Simulation summary

According to r²SCAN+rVV10, ZrCu2Se3 [#11] has a DOS effective mass m*_DOS (holes) of 2.4 m0, an effective density of states in the valence band at 300 K of 9.6e+19 per cm³ and an energy spacing of the two uppermost valence bands of 0.41 eV.